Computed values

compound; symmetry; system; theory; result; experimental value
rhombohedral InZr₄Se₈; R-3m; -; r²SCAN; "D_calc 4.84 g/cm³; decomposition energy ΔEd (compound minus competing phases) 7 meV/atom; cohesive energy 4.94 eV per atom; D(EF) 0.36 per eV per atom"; -
tetragonal Ag₂InGaS₄; I-4; -; r2SCAN+rVV10; "D_calc 4.83 g/cm³; decomposition energy ΔEd (compound minus competing phases) 0 meV/atom; cohesive energy 3.61 eV per atom"; -
hexagonal Lu₃Hg₅Tl; P6₃/mcm; -; r²SCAN; "D_calc 13.65 g/cm³; decomposition energy ΔEd (compound minus competing phases) 27 meV/atom; cohesive energy 2.27 eV per atom; D(EF) 0.46 per eV per atom"; -
tetragonal Sr₂NbO₄; I4/mmm; -; r2SCAN+rVV10; "D_calc 5.44 g/cm³; decomposition energy ΔEd (compound minus competing phases) 22 meV/atom; cohesive energy 6.25 eV per atom; D(EF) 0.23 per eV per atom"; -
orthorhombic Sc₂Ir₃Si₄; Cmce; -; GGA-PBEsol; "D_calc 9.59 g/cm³; decomposition energy ΔEd (compound minus competing phases) 22 meV/atom; D(EF) 0.43 per eV per atom"; -
rhombohedral LiSbTe₂; R-3m; -; r2SCAN+rVV10; "D_calc 5.67 g/cm³; decomposition energy ΔEd (compound minus competing phases) 21 meV/atom; cohesive energy 2.86 eV per atom"; -
rhombohedral BeIn₃₂As₂₈P₄; R3m; nonmagnetic calculation; r2SCAN+rVV10; "D_calc 5.50 g/cm³; cohesive energy 3.21 eV per atom; D(EF) 0.012 per eV per atom"; -
NaTa3O8; Ibam; -; r²SCAN; "D_calc 8.71 g/cm³; decomposition energy ΔEd (compound minus competing phases) 7 meV/atom; cohesive energy 6.96 eV per atom"; -
InSi2Bi; I-42d; -; r2SCAN+rVV10; "D_calc 5.49 g/cm³; decomposition energy ΔEd (compound minus competing phases) 365 meV/atom; cohesive energy 3.36 eV per atom; D(EF) 0.02 per eV per atom"; -
tetragonal Al₂CS; I-42d; -; r2SCAN+rVV10; "D_calc 2.69 g/cm³; decomposition energy ΔEd (compound minus competing phases) -22 meV/atom; cohesive energy 5.30 eV per atom"; -
antiperovskite Ti₃AlN; -; -; r²SCAN; "D_calc 4.41 g/cm³; decomposition energy ΔEd (compound minus competing phases) 54 meV/atom; cohesive energy 5.52 eV per atom; D(EF) 0.78 per eV per atom"; -
A15 Ti₃Pt; -; -; r2SCAN+rVV10; "D_calc 8.90 g/cm³; decomposition energy ΔEd (compound minus competing phases) -116 meV/atom; cohesive energy 5.91 eV per atom; D(EF) 0.71 per eV per atom"; -
SiSe2; P21/c; -; rev-vdW-DF2; "D_calc 3.89 g/cm³; decomposition energy ΔEd (compound minus competing phases) -391 meV/atom"; SiSe2 (phase not stated): density 3.665 g/cm³
Mg2SeS; P-4m2; -; r²SCAN; "D_calc 2.72 g/cm³; decomposition energy ΔEd (compound minus competing phases) 25 meV/atom; cohesive energy 3.77 eV per atom"; -
orthorhombic DyPtIn; Pnma; -; r²SCAN; "D_calc 12.09 g/cm³; decomposition energy ΔEd (compound minus competing phases) 26 meV/atom; D(EF) 0.46 per eV per atom"; -
rhombohedral Y₂TeS; R3m; -; r²SCAN; "D_calc 5.60 g/cm³; decomposition energy ΔEd (compound minus competing phases) 15 meV/atom; cohesive energy 5.30 eV per atom; D(EF) 0.09 per eV per atom"; -